{"formula": "TiMn2GaC2", "sg": "No. 194", "xc": "PBEsol", "crystallographic density Dx [g/cm3]": 6.61, "energy relative to competing phases [meV/atom]": -21, "D(EF) [per eV per atom]": 0.48}